DFT results

r2SCAN+rVV10 gives CsPbAsSe3 [P213] a net moment of 0.00 μB/atom.